Crystal & Symmetry & System & Method & Remark & Result \\
\hline
Sr3In4Al2 & C2/m & - & BEEF-vdW & doubtful: it includes the strain energy of another functional's geometry & energy of formation -0.3 eV per atom \\
Ca4Sn3GeN8 & R-3m & neutral calcium vacancy defect (VCa) (site 1 of 2), pure-element reservoirs, 32-atom supercell & LDA & doubtful: it includes the strain energy of another functional's geometry & defect formation energy 5.6 eV \\
(11-20) Cd2Zn3S2Te3 surface & R3m & 8.4 Å thick & HISS & - & theoretical smallest direct gap 2.725 eV \\
Ti2Co2Al & P4/mbm & (100) surface, 6.8 Å film & r2SCAN & - & surface energy 2.4 J/m² \\
(100) CaAl2Te4 surface & I422 & 8.0 Å thick & PET-MAD-S 1.6 (machine-learned potential) & - & surface energy 0.1 J/m² \\
(001) VAu8 surface & I4/mmm & 4.0 Å thick & HSE06 & not the ground state & density of states within about 0.2 eV of the Fermi level 0.245 states/eV per atom; largest spin moment on one atom 2.720 μB \\
Ca2HfPt7P3 & I-4m2 & neutral Pt vacancy (site 4 of 4), 26-atom cell, from the pure elements & PBEsol & - & defect formation energy 1.8 eV \\
Ba8RhPtAg2 & P2/m & neutral barium vacancy defect (VBa) (next to 2 Ag and 1 Rh), simulation box of 24 atoms & r2SCAN & - & density of states within about 0.4 eV of the Fermi level 0.663 states/eV per atom \\
LaRhCuZn & R3m & neutral copper vacancy defect (VCu), simulation box of 32 atoms & r2SCAN & - & density of states within about 0.4 eV of the Fermi level 0.471 states/eV per atom \\
Sr5Ca2 & C2/c & - & r2SCAN & - & volume 53 Å³ per atom \\
TiMoS2Se2 & P3m1 & chlorine on the sulfur site (ClS) (next to 3 Ti), 1/8 substitution & HSE06+D3(BJ) & - & density of states within about 0.4 eV of the Fermi level 0.238 states/eV per atom \\
CrCl2I & Cmcm & - & HSE06 & not the ground state & net moment 0.8 μB per atom \\
TeO3 & P6322 & neutral oxygen vacancy defect (VO), 48-atom cell, O-rich growth conditions & MACE-MPA-0 (machine-learned potential) & - & defect formation energy 1.3 eV \\
(001) Pd8InGa2 surface & Immm & 12.1 Å thick & r2SCAN & - & density of states within about 0.2 eV of the Fermi level 0.342 states/eV per atom \\
Ni2In3 & P-3m1 & yttrium on the indium site (YIn) (6-fold site), 1/18 substitution & r²SCAN+SOC & - & density of states within about 0.4 eV of the Fermi level 0.340 states/eV per atom \\
SrIrCoO6 & P312 & (11-20) surface, 10.1 Å film & r2SCAN & doubtful & electron affinity 6.0 eV \\
(100) Ba6Au2Al surface & Fmmm & 5.7 Å thick & r²SCAN+SOC & doubtful: it includes the strain energy of another functional's geometry & surface energy 0.4 J/m² \\
Mo2RhCo & Pmmm & - & GAM & - & volume 14 Å³ per atom \\
(11-20) hexagonal CsVCl3 surface & P63/mmc & 7.2 Å thick & PBEsol & not the ground state & largest spin moment on one atom 1.868 μB \\
Pd3In2As & Cmc21 & - & PBEsol & - & energy of formation -0.5 eV per atom \\
(10-10) Ba2PtCuZn6 surface & R-3m & 7.6 Å thick & PBEsol & - & density of states within about 0.2 eV of the Fermi level 0.569 states/eV per atom \\
HfZrCr4 & F-43m & Ti substituting for Hf, 1 in 4 & r2SCAN & - & lattice constant a 7.054 Å; mean distance from the doped site to its 16 nearest neighbours 2.941 Å; change in volume per atom -1.128 % \\
K4GaBr5 & I4 & neutral Br vacancy (5-fold site), 30-atom cell, from the pure elements & HSE06 & - & defect formation energy 3.7 eV \\
Hf5MoRu4 & P4/mmm & - & PET-OMat-S (machine-learned potential) & - & volume 17 Å³ per atom \\
B5P2AsBiSb & P1 & - & HLE16 & - & mean electron mass 0.33 electron masses \\
NaSnBr3 & - & free-standing 2D crystal & r²SCAN+D3(BJ)+SOC & - & ionization potential 6.5 eV \\
(11-20) Mg2SeTe surface & R3m & 6.6 Å thick & HSE06 & - & mean distance to the nearest neighbour 2.577 Å; distance between the film's outermost nuclei 4.900 Å; shortest distance between two atoms 2.492 Å \\
Te2As2S & P-1 & free-standing 2D crystal, 2 ML & r²SCAN+D3(BJ) & - & mean distance to the nearest neighbour 2.435 Å; height between the outermost atoms 13.16 Å; mean spacing of the layers 7.525 Å \\
FrCsMn2Br6 & P-6m2 & - & MS1 & not the ground state; doubtful: it includes the strain energy of another functional's geometry & energy of mixing from FrMnBr3 and CsMnBr3 in the P63/mmc structure 0.841 meV/atom \\
FrAg2CuS2 & C2/m & - & PBEsol & - & volume 30 Å³ per atom \\
Hf3Zr2S2Se8 & Cm & free-standing 2D crystal, 2 ML & HSEsol+SOC & - & theoretical band gap 1.0 eV \\
Rb2N3I & P4/mbm & selenium on the nitrogen site (SeN) (5-fold site), 1/12 substitution & r²SCAN+D3(BJ)-ATM & - & net spin moment of the cell 1 μB; largest spin moment on one atom 0.228 μB \\